DFT results

Ag6Mg5Ge [Immm] by DFT (r2SCAN) (remark: metallic, and in good metals electrons carry most of the heat) → Pugh's ratio B/G 3.27, P-wave velocity V_P 3.97 km s⁻¹, S-wave velocity V_S 1.85 km s⁻¹, average elastic wave velocity v_m 2.08 km s⁻¹, Debye temperature 237 K, minimum lattice thermal conductivity 0.62 W/m·K